Computed values

1. C vacancy with added 2 H near the interface of SiO2 on the polar faces of 4H-SiC, 3.8 Å inside 4H-SiC from interface 1, SiO2/4H-SiC on the (0001) Si face: HSE06 (remark: one site in one model) total spin magnetic moment (q = -2) 0.00 Bohr magnetons
2. SiO2 on biaxially strained Si0.75Ge0.25(001) (in-plane lattice constant of Si), Si dangling bond (backed by two Si and one Ge, a model of the Pb1 centre) with B in place of the Si near the interface, depth in Si0.75Ge0.25 = 1.0 Å, relative to interface 1: HSE06 (remark: one site in one model) total spin magnetic moment (q = -1) 1 Bohr magnetons, shortest bond length of the B atom, to Si, charge state -1 1.975 angstrom, q_IAO(B), charge state -1 -0.81 e, largest atomic Hirshfeld spin population, on B, charge state -1 0.44 Bohr magnetons
3. Mg on Hf's site near the interface of amorphous HfO2 on amorphous SiO2, 0.2 Å into the amorphous SiO2 from interface 2, at a site bonded to 7 O: HSE06 (remark: one site in one model) total spin magnetic moment (q = -1) 1 Bohr magnetons, shortest bond length of the Mg atom, to O, charge state -1 1.958 angstrom, q_IAO(Mg), charge state -1 1.67 e, largest atomic Hirshfeld spin population, on O, charge state -1 0.66 Bohr magnetons